Y6MnSn2 [P-62m] by HISS => calculated band gap 0.00 eV
AlSbSe4 [C2/m], neutral v_Sb, supercell size: 36 atoms, reference: pure elements by rVV10 => defect formation energy 1.63 eV
palladium bismuth selenide Pd5BiSe2 [I4/mmm], nanosheet, 1L nanosheet by rVV10 => cleavage energy 0.61 J/m²
W3NbCN3 [P-6m2], Ta_W, 1-in-9 replacement by DFT-LDA => density of states within about 0.4 eV of the Fermi level 0.322 states/eV per atom
HfZrMoO6 [Cm] by MS0 => reflectance at 589 nm 17.12 %, refractive index at 589 nm 2.408, extinction coefficient at 589 nm 0.087, refractive index at 193 nm 2.470, extinction coefficient at 193 nm 0.907
(1 0 0)-oriented intermetallic Co2PtNi surface [I4/mmm], film thickness 5.4 Å by r²SCAN => net moment 1.34 μB per atom
(0 1 0)-oriented ordered AlP0.6As0.4 surface [Cm], film thickness 3.9 Å by mBEEF => electron affinity 3.74 eV
AlGa3As2Sb2 [C2] by r²SCAN => lattice constant a 13.18 Å, lattice constant b 5.913 Å, lattice constant c 5.911 Å
Ge5Si [R32], neutral v_Si, supercell of 48 atoms by GFN1-xTB (tight binding) => calculated gap between filled and empty levels 0.000 eV
Sn2Ag3CuS4Se2 [P1] by PET-OMAD-S (machine-learned potential) => energy of formation -0.25 eV per atom
copper silicide Cu3Si, (0001)-cut slab, approx. thickness 8 Å, Ag instead of the outermost Cu by HSE => work function 4.58 eV
ZnCdSeTe [I2_12_12_1], neutral v_Te (site 1 of 2), supercell size: 32 atoms, reference: pure elements by SG4 => defect formation energy 2.66 eV
Sc2GeTe4 [C2/m], Al_Ge, 1-in-5 replacement by GGA-PBEsol (remark: doubtful: it relaxed to a cell whose proportions differ from the given one's by over 8%) => substitution energy -0.30 eV
intermetallic La8AuZn2 [C2/m] by GGA-PBEsol => elastic Debye temperature 139.3 K
γ′-Co3Ta, Y_Ta, 1-in-8 replacement by GGA-PBEsol => substitution energy 2.01 eV
Zn2SbNi3O8 [R-3m], Au substituting for Zn, 1 in 4 by OFR2 (remark: not the ground state) => density of states within about 0.4 eV of the Fermi level 0.288 states/eV per atom, spin polarisation near the Fermi level 88.83 %, net spin moment of the cell 9 μB, largest spin moment on one atom 1.311 μB
(11-20)-oriented intermetallic BaIrRhCu surface [R3m], film thickness 6.5 Å by GGA-PBEsol => density of states within about 0.2 eV of the Fermi level 0.970 states/eV per atom, largest spin moment on one atom 0.000 μB
(11-20)-oriented Eu2H3Br surface [P-3m1], film thickness 4.0 Å by SevenNet-l3i5+D3(BJ) (machine-learned potential) => surface energy 0.60 J/m²
intermetallic Sr2PdZn [R3m] by GGA-PBEsol => volume 32.1 Å³ per atom
Ti2OF5 [Imm2] by GGA-PBEsol => lattice constant a 5.493 Å, lattice constant b 7.581 Å, lattice constant c 5.493 Å
intermetallic Pt3Cu2Al10 [I4/mmm], neutral v_Al (next to 6 Al, 2 Cu and 2 Pt), supercell of 30 atoms by r2SCAN+SOC => density of states within about 0.4 eV of the Fermi level 0.353 states/eV per atom
β-Sr2SiO4 [P2_1/c], Pd_Si, 1-in-4 replacement by HSE => mean distance from the doped site to its 4 nearest neighbours 1.937 Å, change in volume per atom 3.322 %
Sc8As3Se4 [C2/m], Al_As (site 2 of 2), 1-in-6 replacement by HSE => density of states within about 0.4 eV of the Fermi level 0.369 states/eV per atom
Sc4AlN5 [I4/m], neutral N vacancy (next to 2 Al and 4 Sc), 30-atom cell by WC (remark: doubtful) => net spin moment of the cell 0.001 μB, largest spin moment on one atom 0.000 μB
platinum palladium silicide Pt2PdSi4 [R-3m], neutral v_Si (6-fold site), supercell of 28 atoms by r²SCAN => density of states within about 0.4 eV of the Fermi level 0.295 states/eV per atom
nickel germanide Ni5Ge [C2/m], (1 0 0) slab, film thickness 3.7 Å by HSE (remark: doubtful: it includes the strain energy of another functional's geometry) => surface energy 1.67 J/m²
SrCa2Zn2 [Cmmm], (100) surface, 6.6 Å film by HSE (remark: doubtful) => density of states within about 0.2 eV of the Fermi level 0.677 states/eV per atom
ZnMgSrSb2O8 [P3] by r²SCAN (remark: doubtful) => hole mass (harmonic mean over directions) 6.151 m_e
intermetallic VPd2Cu [Fmmm], Nb_V, 1-in-8 replacement by SevenNet-0 (machine-learned potential) => substitution energy -0.60 eV
Zn4CdSSe4 [I-4m2] by PET-MAD-S 1.6 (machine-learned potential) => volume 23.2 Å³ per atom
(1 0 0)-oriented orthorhombic InAgSe2 surface, film thickness 14.6 Å by optB88-vdW => ionization potential 5.69 eV
intermetallic Ba8RhPt3 [R-3m] by r²SCAN => density of states within about 0.4 eV of the Fermi level 0.589 states/eV per atom